Relaxed structures from a DFT study of a Ga vacancy near the interface of pseudomorphic Al0.25Ga0.75N on GaN(0001)

They can include metastable forms and reference structures, such as a clean host or a free molecule. Learned potentials proposed many of the starting structures, and made any amorphous part.

A periodic cell (Al20Ga139N160, charge +3), relaxed in r2SCAN:
319
Lattice="12.7344 0 0 0 11.0283 0 0 0 25.7721" pbc="T T T"
N 0.025 1.805 0.706
N 3.183 1.822 0.656
N 6.365 1.825 0.708
N 9.531 1.836 0.661
N 4.764 4.576 0.713
N 7.948 4.581 0.708
N 0 7.322 0.67
N 3.171 7.32 0.716
N 6.359 7.339 0.663
N 9.552 7.33 0.713
N 1.594 10.078 0.693
N 4.767 10.089 0.708
N 7.959 10.092 0.707
N 11.141 10.058 0.709
N 1.548 4.537 0.771
N 11.16 4.554 0.757
Ga 11.145 0.893 0.867
Ga 4.759 0.903 1.32
Ga 7.943 0.898 1.3
Ga 3.18 3.638 1.333
Ga 6.352 3.661 1.327
Ga 9.535 3.678 1.307
Ga 1.585 6.396 1.331
Ga 4.774 6.416 1.325
Ga 7.939 6.427 1.309
Ga 11.152 6.417 1.317
Ga 0.028 9.153 1.299
Ga 3.181 9.162 1.338
Ga 6.354 9.169 1.319
Ga 9.531 9.163 1.31
Ga 1.625 0.877 1.376
Ga 12.715 3.586 1.394
N 1.663 0.864 3.255
N 4.789 0.906 3.284
N 7.981 0.91 3.272
N 3.179 3.652 3.3
N 6.363 3.668 3.292
N 9.533 3.708 3.281
N 1.581 6.365 3.3
N 4.781 6.416 3.289
N 7.945 6.449 3.277
N 11.152 6.43 3.291
N 3.186 9.144 3.297
N 0.032 9.154 3.271
N 6.375 9.191 3.285
N 9.548 9.196 3.28
N 12.676 3.494 3.519
Ga 3.147 1.801 3.895
Ga 6.321 1.84 3.922
Ga 4.766 4.586 3.93
Ga 7.898 4.642 3.931
Ga 0.039 7.3 3.943
Ga 3.189 7.325 3.923
Ga 9.524 7.323 3.928
Ga 6.347 7.362 3.929
Ga 1.618 10.147 3.894
Ga 4.765 10.099 3.911
Ga 7.943 10.105 3.938
Ga 9.276 2.02 4.03
Ga 1.639 4.554 3.992
Ga 11.063 4.651 3.986
Ga 11.175 9.767 4.01
N 12.312 2.29 4.167
N 12.46 2.19 5.438
N 3.201 1.869 5.872
N 6.379 1.86 5.873
N 9.52 1.877 5.885
N 1.631 4.644 5.917
N 4.782 4.604 5.883
N 7.957 4.622 5.878
N 11.107 4.673 5.904
N 0.006 7.381 5.888
N 3.196 7.361 5.878
N 6.368 7.368 5.88
N 9.546 7.394 5.873
N 1.597 10.114 5.869
N 4.78 10.127 5.874
N 7.958 10.133 5.88
N 11.16 10.139 5.853
Ga 11.109 0.945 6.44
Ga 4.814 0.928 6.528
Ga 6.367 3.698 6.539
Ga 0.011 3.852 6.53
Ga 4.785 6.44 6.534
Ga 7.951 6.461 6.539
Ga 3.222 9.174 6.527
Ga 6.362 9.198 6.532
Ga 9.52 9.213 6.549
Ga 1.842 0.803 6.586
Ga 7.927 0.919 6.558
Ga 3.209 3.699 6.556
Ga 9.534 3.739 6.57
Ga 1.616 6.481 6.554
Ga 11.132 6.507 6.555
Ga 0.034 9.204 6.554
N 11.172 0.956 8.375
N 0.005 3.696 8.442
N 1.597 0.94 8.454
N 4.784 0.937 8.471
N 7.968 0.936 8.48
N 3.194 3.695 8.488
N 6.375 3.694 8.481
N 9.554 3.7 8.486
N 1.595 6.457 8.488
N 4.782 6.45 8.477
N 7.968 6.455 8.477
N 11.147 6.462 8.485
N 0.005 9.212 8.476
N 3.189 9.209 8.473
N 6.374 9.209 8.473
N 9.561 9.219 8.475
Ga 0.004 1.865 9.106
Ga 3.21 1.87 9.142
Ga 6.374 1.859 9.139
Ga 9.563 1.858 9.111
Ga 1.607 4.619 9.133
Ga 4.787 4.619 9.139
Ga 7.958 4.621 9.142
Ga 11.143 4.623 9.133
Ga 0.005 7.37 9.142
Ga 3.196 7.367 9.139
Ga 6.371 7.371 9.131
Ga 9.553 7.374 9.141
Ga 1.599 10.11 9.142
Ga 4.786 10.126 9.132
Ga 7.958 10.126 9.138
Ga 11.154 10.142 9.111
N 0.006 1.85 11.042
N 9.566 1.849 11.047
N 3.189 1.849 11.068
N 6.374 1.849 11.075
N 1.597 4.609 11.069
N 4.779 4.61 11.078
N 7.968 4.611 11.078
N 11.149 4.611 11.067
N 0.004 7.37 11.073
N 3.189 7.364 11.077
N 6.373 7.366 11.069
N 9.557 7.367 11.076
N 1.595 10.127 11.07
N 4.784 10.124 11.072
N 7.963 10.124 11.073
N 11.152 10.136 11.05
Ga 1.597 0.935 11.723
Ga 4.782 0.93 11.729
Ga 7.97 0.933 11.721
Ga 11.15 0.936 11.722
Ga 0.006 3.689 11.711
Ga 3.189 3.69 11.727
Ga 6.373 3.69 11.72
Ga 9.558 3.686 11.72
Ga 1.596 6.448 11.728
Ga 4.784 6.448 11.729
Ga 7.962 6.449 11.73
Ga 11.149 6.449 11.729
Ga 0.001 9.207 11.724
Ga 3.192 9.203 11.718
Ga 6.373 9.2 11.728
Ga 9.559 9.209 11.712
N 0.003 3.681 13.646
N 9.558 9.2 13.648
N 1.624 0.946 13.669
N 4.749 0.945 13.675
N 7.997 0.946 13.67
N 11.118 0.946 13.667
N 3.186 3.648 13.673
N 9.556 3.646 13.668
N 6.372 3.683 13.654
N 1.564 6.458 13.674
N 4.81 6.459 13.676
N 7.933 6.459 13.677
N 11.177 6.457 13.674
N 0.002 9.165 13.67
N 3.186 9.199 13.652
N 6.372 9.163 13.675
Ga 0.004 1.846 14.301
Al 3.187 1.845 14.284
Ga 6.373 1.845 14.299
Al 9.556 1.845 14.285
Ga 1.594 4.601 14.299
Ga 4.78 4.602 14.3
Ga 7.964 4.601 14.299
Ga 11.147 4.6 14.298
Al 0.003 7.36 14.284
Ga 3.187 7.359 14.299
Al 6.371 7.359 14.287
Ga 9.555 7.361 14.299
Ga 1.595 10.117 14.299
Ga 4.779 10.116 14.3
Ga 7.965 10.117 14.298
Ga 11.146 10.118 14.301
N 3.185 1.839 16.174
N 9.555 1.839 16.175
N 6.371 1.874 16.249
N 1.562 4.578 16.249
N 4.808 4.578 16.249
N 7.932 4.578 16.25
N 11.176 4.578 16.249
N 0.002 7.355 16.174
N 3.185 7.388 16.249
N 6.37 7.353 16.176
N 9.554 7.39 16.25
N 1.624 10.093 16.25
N 4.747 10.092 16.249
N 7.994 10.094 16.25
N 0.002 1.874 16.251
N 11.114 10.094 16.251
Al 6.369 3.677 16.849
Al 3.186 9.19 16.849
Ga 1.6 0.924 16.856
Ga 4.771 0.923 16.852
Ga 7.969 0.924 16.855
Ga 11.138 0.924 16.858
Al 0.002 3.676 16.852
Ga 3.185 3.67 16.853
Ga 9.553 3.669 16.856
Ga 1.587 6.437 16.853
Ga 4.783 6.437 16.854
Ga 7.955 6.437 16.854
Ga 11.151 6.438 16.853
Ga 0.001 9.183 16.856
Ga 6.37 9.184 16.853
Al 9.553 9.191 16.852
N 0 3.669 18.746
N 6.367 3.672 18.742
N 3.184 9.183 18.741
N 9.553 9.185 18.747
N 1.624 0.933 18.815
N 4.743 0.933 18.809
N 7.994 0.934 18.815
N 11.11 0.933 18.82
N 3.184 3.633 18.809
N 9.551 3.632 18.816
N 1.559 6.446 18.81
N 4.808 6.447 18.811
N 7.927 6.447 18.812
N 11.176 6.446 18.811
N -0.001 9.146 18.816
N 6.368 9.147 18.81
Ga 0.001 1.839 19.413
Al 3.186 1.834 19.407
Ga 6.366 1.84 19.405
Al 9.552 1.833 19.415
Ga 1.589 4.586 19.408
Ga 4.78 4.587 19.409
Ga 7.952 4.587 19.408
Ga 11.149 4.587 19.408
Al 0.001 7.342 19.41
Al 6.366 7.346 19.407
Ga 9.552 7.35 19.407
Ga 3.183 7.351 19.409
Ga 1.6 10.098 19.405
Ga 4.77 10.1 19.405
Ga 7.963 10.1 19.406
Ga 11.138 10.1 19.412
N 3.185 1.83 21.301
N 9.552 1.828 21.32
N 0.001 7.333 21.307
N 6.364 7.341 21.302
N 6.364 1.866 21.37
N 12.732 1.863 21.388
N 1.558 4.563 21.372
N 4.804 4.564 21.374
N 7.923 4.565 21.374
N 11.175 4.566 21.375
N 3.18 7.375 21.373
N 9.551 7.375 21.375
N 1.627 10.076 21.369
N 4.74 10.079 21.369
N 7.989 10.078 21.371
N 11.11 10.08 21.389
Ga 1.607 0.906 21.951
Ga 4.767 0.909 21.96
Ga 7.954 0.908 21.953
Ga 11.137 0.911 21.966
Al 0.001 3.671 21.962
Ga 3.18 3.659 21.969
Al 6.361 3.665 21.965
Ga 9.549 3.669 21.959
Ga 1.588 6.418 21.97
Ga 4.779 6.424 21.964
Ga 7.947 6.426 21.96
Ga 11.148 6.423 21.967
Ga 0.009 9.163 21.952
Al 3.185 9.174 21.964
Ga 6.361 9.171 21.96
Al 9.542 9.172 21.957
N 1.638 0.915 23.919
N 4.738 0.921 23.925
N 7.981 0.922 23.926
N 3.172 3.622 23.94
N 9.548 3.636 23.937
N 6.359 3.661 23.867
N 12.732 3.667 23.87
N 1.557 6.422 23.945
N 4.806 6.436 23.931
N 7.917 6.44 23.93
N 11.175 6.428 23.945
N 0.008 9.118 23.924
N 6.362 9.135 23.927
N 3.184 9.167 23.863
N 9.538 9.163 23.864
N 11.108 0.92 23.989
Ga 0.048 1.841 24.47
Al 3.189 1.821 24.532
Ga 6.352 1.828 24.513
Al 9.513 1.843 24.482
Ga 1.583 4.569 24.546
Ga 4.769 4.58 24.52
Ga 7.939 4.585 24.511
Ga 11.151 4.573 24.533
Al 0.005 7.321 24.531
Ga 3.182 7.336 24.523
Al 6.357 7.339 24.526
Ga 9.543 7.326 24.513
Ga 11.141 10.04 24.456
Ga 1.605 10.085 24.513
Ga 4.766 10.09 24.517
Ga 7.949 10.089 24.507

A periodic cell (Al20Ga139N160, charge +1), relaxed in r2SCAN:
319
Lattice="12.7344 0 0 0 11.0283 0 0 0 25.7721" pbc="T T T"
N 3.23 1.81 0.674
N 6.415 1.83 0.713
N 9.619 1.829 0.719
N 4.786 4.572 0.715
N 7.973 4.593 0.719
N 0.018 7.344 0.685
N 3.193 7.313 0.716
N 6.382 7.337 0.67
N 9.581 7.354 0.732
N 1.638 10.081 0.723
N 4.807 10.084 0.705
N 7.995 10.101 0.722
N 0.105 1.783 0.778
N 1.574 4.549 0.763
N 11.186 4.559 0.769
N 11.18 10.142 0.768
Ga 4.827 0.895 1.322
Ga 8.008 0.913 1.345
Ga 3.197 3.643 1.329
Ga 6.382 3.666 1.346
Ga 1.592 6.403 1.346
Ga 4.797 6.412 1.336
Ga 7.973 6.438 1.34
Ga 11.171 6.422 1.35
Ga 3.228 9.148 1.335
Ga 0.033 9.178 1.337
Ga 6.4 9.169 1.333
Ga 1.705 0.861 1.432
Ga 11.228 0.958 1.404
Ga 0.01 3.586 1.416
Ga 9.555 3.674 1.355
Ga 9.588 9.199 1.363
N 4.817 0.888 3.273
N 8.009 0.931 3.301
N 3.137 3.589 3.283
N 6.351 3.673 3.297
N 9.499 3.715 3.304
N 1.556 6.347 3.304
N 4.771 6.4 3.293
N 11.166 6.428 3.307
N 7.971 6.466 3.296
N 3.22 9.139 3.283
N 0.058 9.238 3.291
N 6.406 9.18 3.288
N 9.628 9.261 3.317
N 11.32 1.176 3.47
N 12.594 3.404 3.473
Ga 3.139 1.71 3.837
Ga 1.68 10.188 3.844
Ga 6.379 1.836 3.929
Ga 4.742 4.555 3.925
Ga 7.918 4.631 3.939
Ga 3.169 7.304 3.927
Ga 6.36 7.347 3.933
Ga 0.017 7.365 3.939
Ga 9.571 7.386 3.934
Ga 4.808 10.081 3.914
Ga 7.986 10.12 3.938
Ga 9.537 1.915 3.979
N 12.56 1.946 4.001
Ga 1.559 4.486 3.957
Ga 11.07 4.595 3.974
Ga 11.236 10.184 3.962
N 12.598 1.919 5.589
N 3.132 1.833 5.804
N 1.573 10.147 5.808
N 6.329 1.849 5.878
N 9.484 1.878 5.909
N 1.554 4.595 5.883
N 4.736 4.596 5.873
N 7.916 4.621 5.889
N 11.077 4.641 5.905
N 3.155 7.358 5.874
N 6.341 7.361 5.882
N 9.529 7.383 5.883
N 12.718 7.375 5.882
N 4.762 10.112 5.864
N 7.941 10.126 5.886
N 11.133 10.142 5.889
Ga 1.526 0.954 6.4
Ga 4.734 0.921 6.492
Ga 7.908 0.93 6.535
Ga 11.075 0.955 6.473
Ga 3.152 3.667 6.497
Ga 6.331 3.687 6.524
Ga 12.669 3.72 6.472
Ga 1.57 6.443 6.518
Ga 4.75 6.438 6.517
Ga 7.935 6.457 6.527
Ga 11.115 6.477 6.534
Ga 3.163 9.207 6.491
Ga 6.349 9.198 6.521
Ga 9.532 9.215 6.525
Ga 12.731 9.217 6.502
Ga 9.495 3.713 6.551
N 4.738 0.931 8.445
N 11.123 0.948 8.424
N 1.533 0.951 8.373
N 3.156 3.681 8.446
N 12.7 3.678 8.424
N 3.154 9.208 8.446
N 12.718 9.209 8.449
N 7.928 0.931 8.479
N 6.339 3.689 8.474
N 9.518 3.697 8.488
N 1.567 6.441 8.463
N 4.75 6.444 8.467
N 7.939 6.451 8.476
N 11.123 6.454 8.477
N 6.345 9.203 8.47
N 9.533 9.21 8.474
Ga 3.142 1.845 9.076
Ga 6.331 1.849 9.111
Ga 9.523 1.854 9.105
Ga 12.704 1.854 9.098
Ga 1.565 4.6 9.09
Ga 4.744 4.605 9.108
Ga 7.927 4.615 9.124
Ga 11.117 4.612 9.107
Ga 3.159 7.366 9.103
Ga 6.342 7.364 9.113
Ga 9.529 7.37 9.121
Ga 12.718 7.371 9.108
Ga 1.566 10.14 9.078
Ga 4.75 10.123 9.1
Ga 7.934 10.122 9.118
Ga 11.129 10.133 9.093
N 3.157 1.843 11.031
N 12.716 1.846 11.046
N 1.572 4.603 11.045
N 1.573 10.131 11.036
N 11.131 10.127 11.048
N 6.344 1.844 11.062
N 9.535 1.846 11.053
N 4.75 4.604 11.06
N 7.941 4.607 11.072
N 11.126 4.607 11.058
N 3.165 7.362 11.055
N 6.349 7.361 11.061
N 9.535 7.361 11.07
N 12.72 7.367 11.055
N 4.759 10.12 11.053
N 7.94 10.119 11.068
Ga 1.574 0.931 11.701
Ga 4.75 0.928 11.699
Ga 7.942 0.93 11.706
Ga 11.125 0.931 11.705
Ga 3.161 3.679 11.696
Ga 6.345 3.685 11.698
Ga 9.535 3.684 11.706
Ga 12.718 3.686 11.693
Ga 1.574 6.442 11.699
Ga 4.757 6.443 11.706
Ga 7.94 6.446 11.714
Ga 11.131 6.446 11.707
Ga 3.164 9.203 11.686
Ga 6.348 9.198 11.708
Ga 9.538 9.204 11.696
Ga 12.722 9.205 11.697
N 6.356 3.682 13.643
N 12.725 3.681 13.638
N 3.171 9.197 13.634
N 9.544 9.198 13.642
N 1.612 0.943 13.658
N 4.731 0.943 13.659
N 7.98 0.944 13.664
N 11.104 0.943 13.662
N 3.172 3.643 13.656
N 9.542 3.646 13.664
N 1.552 6.454 13.659
N 4.796 6.456 13.664
N 7.919 6.458 13.67
N 11.166 6.457 13.665
N 6.357 9.161 13.666
N 12.727 9.162 13.657
Al 3.174 1.843 14.271
Ga 6.357 1.843 14.284
Al 9.543 1.844 14.273
Ga 12.726 1.844 14.286
Ga 1.583 4.599 14.283
Ga 4.764 4.599 14.284
Ga 7.95 4.6 14.287
Ga 11.135 4.6 14.286
Ga 3.174 7.358 14.282
Al 6.358 7.357 14.274
Ga 9.544 7.359 14.287
Al 12.728 7.358 14.269
Ga 1.583 10.115 14.284
Ga 4.764 10.114 14.283
Ga 7.951 10.115 14.286
Ga 11.136 10.115 14.286
N 3.182 1.839 16.166
N 9.551 1.839 16.168
N -0.001 1.875 16.243
N 6.366 1.874 16.242
N 1.559 4.578 16.241
N 4.804 4.577 16.242
N 7.928 4.578 16.244
N 11.173 4.579 16.244
N -0.001 7.354 16.166
N 3.181 7.389 16.241
N 6.366 7.353 16.169
N 9.551 7.389 16.245
N 1.621 10.093 16.241
N 4.742 10.092 16.241
N 7.99 10.093 16.243
N 11.112 10.093 16.243
Ga 4.769 0.923 16.848
Ga 7.966 0.924 16.85
Al 0 3.677 16.847
Ga 3.182 3.67 16.849
Al 6.367 3.676 16.845
Ga 1.584 6.437 16.849
Ga 4.78 6.437 16.848
Al 3.183 9.19 16.844
Ga 6.367 9.184 16.849
Al 9.552 9.191 16.847
Ga 1.598 0.923 16.85
Ga 11.137 0.923 16.851
Ga 9.551 3.67 16.852
Ga 7.954 6.437 16.85
Ga 11.15 6.438 16.852
Ga 0 9.183 16.851
N 0.006 3.672 18.742
N 6.375 3.673 18.741
N 3.19 9.186 18.739
N 9.56 9.188 18.742
N 1.632 0.934 18.811
N 4.75 0.935 18.809
N 8.002 0.936 18.811
N 11.118 0.935 18.812
N 3.189 3.634 18.809
N 9.559 3.634 18.812
N 1.564 6.447 18.811
N 4.815 6.448 18.808
N 7.935 6.449 18.811
N 11.184 6.448 18.813
N 0.006 9.148 18.812
N 6.376 9.149 18.809
Ga 0.008 1.841 19.416
Al 3.192 1.834 19.412
Ga 6.378 1.84 19.413
Al 9.562 1.835 19.418
Ga 1.592 4.587 19.416
Ga 4.788 4.587 19.413
Ga 7.963 4.588 19.415
Ga 11.157 4.588 19.419
Al 0.007 7.348 19.419
Al 6.376 7.348 19.41
Ga 3.19 7.353 19.413
Ga 9.56 7.356 19.417
Ga 1.605 10.101 19.414
Ga 4.778 10.101 19.411
Ga 7.975 10.103 19.415
Ga 11.146 10.104 19.418
N 3.2 1.831 21.306
N 9.573 1.832 21.314
N 0.013 7.345 21.315
N 6.383 7.344 21.303
N 0.018 1.867 21.38
N 6.388 1.867 21.376
N 1.569 4.565 21.381
N 4.821 4.566 21.376
N 7.944 4.568 21.38
N 11.192 4.566 21.386
N 3.195 7.378 21.376
N 9.569 7.385 21.382
N 1.639 10.08 21.378
N 4.758 10.081 21.373
N 8.012 10.084 21.379
N 11.128 10.087 21.384
Ga 1.616 0.913 21.973
Ga 4.788 0.914 21.972
Ga 7.988 0.917 21.982
Ga 11.158 0.918 21.989
Al 0.014 3.663 21.99
Ga 3.195 3.66 21.98
Al 6.383 3.668 21.976
Ga 9.568 3.661 21.989
Ga 1.598 6.424 21.982
Ga 4.797 6.428 21.972
Ga 7.969 6.431 21.976
Ga 11.164 6.425 21.987
Ga 0.014 9.176 21.985
Al 3.2 9.178 21.975
Ga 6.386 9.175 21.971
Al 9.572 9.185 21.986
N 1.658 0.921 23.936
N 4.77 0.926 23.934
N 8.033 0.933 23.948
N 0.018 3.647 23.896
N 3.195 3.622 23.949
N 6.387 3.667 23.872
N 1.57 6.43 23.949
N 4.83 6.44 23.933
N 7.948 6.447 23.939
N 6.396 9.139 23.932
N 3.206 9.171 23.872
N 9.585 9.186 23.888
N 11.147 0.937 23.961
N 9.575 3.625 23.959
N 11.198 6.433 23.955
N 0.019 9.142 23.955
Al 3.212 1.817 24.541
Ga 6.399 1.833 24.529
Ga 4.796 4.58 24.53
Ga 7.974 4.587 24.535
Ga 3.201 7.334 24.531
Al 6.387 7.341 24.54
Ga 9.573 7.349 24.543
Ga 1.626 10.095 24.534
Ga 4.799 10.091 24.523
Ga 7.989 10.098 24.537
Ga 0.051 1.815 24.561
Al 9.59 1.829 24.57
Ga 1.595 4.57 24.556
Ga 11.174 4.573 24.563
Al 0.019 7.34 24.553
Ga 11.166 10.112 24.561

A periodic cell (Al20Ga139N160, charge +1, net moment 2 μB), relaxed in r2SCAN:
319
Lattice="12.7344 0 0 0 11.0283 0 0 0 25.7721" pbc="T T T"
N 3.186 1.843 0.655
N 6.366 1.841 0.709
N 9.544 1.843 0.653
N 12.732 1.837 0.718
N 1.596 4.594 0.698
N 4.777 4.595 0.709
N 7.956 4.595 0.709
N 11.137 4.593 0.699
N -0.001 7.347 0.665
N 3.183 7.354 0.709
N 6.366 7.354 0.664
N 9.549 7.352 0.709
N 1.59 10.101 0.699
N 4.771 10.109 0.711
N 7.961 10.109 0.71
N 11.142 10.098 0.697
Ga 1.598 0.919 1.288
Ga 4.77 0.923 1.326
Ga 7.961 0.922 1.325
Ga 11.131 0.917 1.284
Ga 0 3.677 1.301
Ga 3.186 3.672 1.324
Ga 6.366 3.677 1.34
Ga 9.546 3.671 1.324
Ga 1.588 6.434 1.326
Ga 4.781 6.437 1.329
Ga 7.951 6.437 1.329
Ga 11.144 6.433 1.326
Ga 3.183 9.189 1.338
Ga 6.366 9.185 1.33
Ga 9.549 9.187 1.337
Ga 12.732 9.179 1.323
N 1.787 0.807 3.218
N 10.933 0.799 3.211
N 0.001 3.906 3.224
N 4.778 0.92 3.289
N 7.952 0.919 3.288
N 3.192 3.68 3.29
N 6.366 3.677 3.297
N 9.539 3.678 3.29
N 1.596 6.441 3.29
N 4.78 6.437 3.289
N 7.952 6.435 3.289
N 11.138 6.436 3.29
N 3.186 9.188 3.297
N 6.365 9.191 3.29
N 9.543 9.181 3.296
N 12.732 9.175 3.29
Ga 6.365 1.845 3.934
Ga 4.785 4.604 3.933
Ga 7.947 4.603 3.933
Ga -0.001 7.337 3.937
Ga 3.194 7.349 3.933
Ga 9.538 7.345 3.934
Ga 6.366 7.357 3.934
Ga 4.777 10.111 3.931
Ga 7.954 10.109 3.931
Ga 3.216 1.87 3.957
Ga 9.515 1.869 3.957
Ga 1.637 4.61 3.952
Ga 11.095 4.605 3.954
Ga 1.578 10.063 3.954
Ga 11.149 10.06 3.952
N 3.191 1.843 5.894
N 6.366 1.84 5.886
N 9.542 1.843 5.894
N 1.601 4.6 5.892
N 4.775 4.595 5.887
N 7.958 4.595 5.887
N 11.133 4.599 5.893
N 9.546 7.35 5.886
N -0.001 7.35 5.889
N 3.186 7.351 5.886
N 6.367 7.353 5.887
N 1.591 10.098 5.893
N 4.775 10.111 5.885
N 7.958 10.111 5.885
N 11.141 10.098 5.891
N 0.002 1.837 6.135
Ga 1.636 0.893 6.539
Ga 4.785 0.916 6.534
Ga 7.948 0.915 6.533
Ga 11.098 0.892 6.534
Ga 0 3.727 6.536
Ga 3.19 3.68 6.543
Ga 6.366 3.678 6.532
Ga 9.543 3.68 6.544
Ga 1.596 6.443 6.535
Ga 4.778 6.433 6.531
Ga 7.954 6.432 6.531
Ga 11.136 6.442 6.535
Ga -0.001 9.184 6.543
Ga 3.193 9.183 6.534
Ga 6.366 9.189 6.529
Ga 9.539 9.183 6.533
N 1.599 0.914 8.489
N 4.777 0.919 8.481
N 7.957 0.918 8.481
N 11.135 0.914 8.486
N -0.001 3.684 8.49
N 3.184 3.676 8.487
N 6.366 3.676 8.483
N 9.549 3.676 8.487
N 1.592 6.434 8.482
N 4.775 6.433 8.48
N 7.958 6.433 8.48
N 11.14 6.434 8.482
N -0.001 9.188 8.486
N 3.184 9.189 8.483
N 6.366 9.191 8.479
N 9.548 9.189 8.483
Ga 0 1.836 9.121
Ga 3.19 1.84 9.129
Ga 6.367 1.838 9.127
Ga 9.543 1.84 9.128
Ga 1.598 4.6 9.131
Ga 4.777 4.598 9.128
Ga 7.956 4.597 9.128
Ga 11.135 4.6 9.131
Ga -0.001 7.349 9.127
Ga 3.186 7.35 9.127
Ga 6.367 7.353 9.122
Ga 9.547 7.35 9.127
Ga 1.592 10.102 9.131
Ga 4.778 10.109 9.126
Ga 7.955 10.109 9.125
Ga 11.141 10.102 9.13
N -0.001 1.835 11.071
N 3.184 1.838 11.073
N 6.367 1.835 11.076
N 9.55 1.838 11.072
N 1.594 4.596 11.078
N 4.773 4.596 11.077
N 7.96 4.596 11.077
N 11.139 4.596 11.078
N 3.183 7.349 11.076
N 9.55 7.349 11.076
N -0.001 7.351 11.072
N 6.367 7.352 11.069
N 1.589 10.109 11.078
N 4.777 10.11 11.075
N 7.956 10.11 11.075
N 11.144 10.109 11.077
Ga 1.592 0.92 11.719
Ga 4.774 0.918 11.72
Ga 7.959 0.919 11.72
Ga 11.141 0.919 11.719
Ga -0.001 3.675 11.708
Ga 3.184 3.675 11.721
Ga 6.366 3.676 11.709
Ga 9.549 3.674 11.72
Ga 1.59 6.435 11.721
Ga 4.777 6.434 11.72
Ga 7.956 6.434 11.719
Ga 11.143 6.435 11.721
Ga -0.001 9.187 11.721
Ga 3.185 9.189 11.709
Ga 6.366 9.188 11.719
Ga 9.548 9.189 11.709
N 1.622 0.937 13.674
N 4.744 0.936 13.675
N 7.989 0.936 13.674
N 11.111 0.936 13.673
N 3.183 3.64 13.675
N 9.55 3.64 13.674
N -0.001 3.675 13.65
N 6.366 3.676 13.652
N 1.56 6.45 13.675
N 4.806 6.451 13.674
N 7.927 6.45 13.674
N 11.173 6.451 13.675
N -0.001 9.154 13.675
N 3.183 9.19 13.651
N 6.366 9.154 13.674
N 9.55 9.19 13.651
Ga -0.001 1.838 14.293
Al 3.183 1.837 14.28
Ga 6.367 1.838 14.293
Al 9.55 1.837 14.28
Ga 1.591 4.594 14.293
Ga 4.775 4.595 14.293
Ga 7.958 4.595 14.293
Ga 11.142 4.594 14.293
Al -0.001 7.352 14.281
Ga 3.183 7.352 14.293
Al 6.366 7.352 14.28
Ga 9.55 7.352 14.293
Ga 1.591 10.109 14.293
Ga 4.774 10.108 14.293
Ga 7.958 10.108 14.293
Ga 11.141 10.109 14.293
N 3.183 1.837 16.172
N 9.55 1.837 16.172
N -0.001 1.873 16.247
N 6.366 1.873 16.247
N 1.56 4.576 16.247
N 4.805 4.577 16.247
N 7.927 4.577 16.247
N 11.173 4.577 16.247
N -0.001 7.352 16.172
N 3.183 7.387 16.247
N 6.366 7.352 16.171
N 9.55 7.387 16.247
N 1.622 10.091 16.247
N 4.744 10.091 16.247
N 7.989 10.091 16.247
N 11.111 10.091 16.247
Al -0.001 3.675 16.846
Al 6.366 3.676 16.846
Ga 11.148 6.436 16.85
Al 3.183 9.19 16.846
Al 9.55 9.19 16.846
Ga 1.597 0.922 16.851
Ga 4.768 0.922 16.85
Ga 7.964 0.922 16.85
Ga 11.135 0.922 16.851
Ga 3.183 3.668 16.851
Ga 9.55 3.668 16.85
Ga 1.585 6.436 16.85
Ga 4.781 6.436 16.85
Ga 7.952 6.436 16.85
Ga -0.001 9.183 16.85
Ga 6.366 9.182 16.85
N 6.366 3.676 18.737
N 12.733 3.675 18.738
N 3.182 9.19 18.737
N 9.549 9.19 18.737
N 1.624 0.938 18.807
N 4.741 0.937 18.807
N 7.991 0.938 18.806
N 11.108 0.937 18.807
N 3.183 3.637 18.807
N 9.549 3.637 18.807
N 1.558 6.451 18.806
N 4.808 6.452 18.806
N 7.925 6.452 18.806
N 11.174 6.452 18.806
N -0.001 9.152 18.807
N 6.366 9.151 18.806
Ga -0.001 1.844 19.408
Al 3.183 1.837 19.407
Ga 6.366 1.844 19.407
Al 9.549 1.837 19.407
Ga 1.585 4.591 19.408
Ga 4.78 4.592 19.407
Ga 7.952 4.592 19.407
Ga 11.147 4.591 19.407
Al -0.001 7.351 19.406
Ga 3.183 7.358 19.407
Al 6.366 7.352 19.408
Ga 9.549 7.358 19.407
Ga 1.597 10.105 19.408
Ga 4.769 10.105 19.408
Ga 7.963 10.105 19.407
Ga 11.135 10.105 19.408
N 3.183 1.837 21.298
N 9.549 1.837 21.298
N -0.001 7.351 21.296
N 6.366 7.352 21.298
N -0.001 1.875 21.37
N 6.366 1.876 21.367
N 1.558 4.576 21.368
N 4.808 4.576 21.367
N 7.924 4.576 21.366
N 11.174 4.576 21.368
N 3.183 7.389 21.367
N 9.549 7.389 21.367
N 1.624 10.09 21.368
N 4.742 10.089 21.367
N 7.99 10.089 21.367
N 11.108 10.089 21.368
Ga 1.598 0.922 21.964
Ga 4.769 0.921 21.965
Ga 7.962 0.921 21.964
Ga 11.134 0.921 21.963
Ga 3.184 3.669 21.962
Al 6.366 3.676 21.967
Ga 9.548 3.669 21.962
Al 12.733 3.676 21.966
Ga 1.585 6.437 21.964
Ga 4.781 6.437 21.967
Ga 7.951 6.436 21.966
Ga 11.147 6.437 21.964
Ga -0.001 9.18 21.962
Al 3.184 9.189 21.966
Ga 6.366 9.182 21.967
Al 9.547 9.189 21.966
N 1.625 0.938 23.93
N 4.74 0.938 23.925
N 7.99 0.938 23.925
N 11.106 0.937 23.929
N 3.185 3.636 23.922
N 9.547 3.637 23.922
N 6.366 3.676 23.863
N 12.733 3.676 23.865
N 1.557 6.454 23.925
N 4.809 6.453 23.927
N 7.922 6.453 23.927
N 11.175 6.454 23.925
N -0.001 9.145 23.922
N 3.184 9.189 23.862
N 6.365 9.15 23.928
N 9.546 9.188 23.862
Al 3.187 1.84 24.524
Ga 6.366 1.842 24.522
Al 9.544 1.84 24.523
Ga 12.732 1.841 24.507
Ga 1.593 4.595 24.513
Ga 4.78 4.594 24.523
Ga 7.952 4.594 24.523
Ga 11.139 4.595 24.513
Al -0.001 7.349 24.532
Ga 3.184 7.355 24.523
Al 6.366 7.353 24.534
Ga 9.548 7.355 24.523
Ga 1.594 10.1 24.513
Ga 4.771 10.107 24.524
Ga 7.96 10.106 24.523
Ga 11.137 10.099 24.512
